With r2SCAN shifted to the HSE06 gap, we obtain for monoclinic Na2YBiS4 (space group P2/m, monoclinic) a refractive index at 589 nm (nearly perpendicular to the ab plane) of 2.56, a refractive index at 589 nm (along b) of 2.80 and a refractive index at 589 nm (at 5° from a) of 2.80.

With r2SCAN+rVV10 shifted to the HSE06 gap, we obtain for triclinic Ag2PdAuBr6 (space group P1, triclinic) a refractive index at 589 nm (at 46° from a) of 2.62, a refractive index at 589 nm (at 35° from b) of 2.71 and a refractive index at 589 nm (at 49° from c) of 3.73.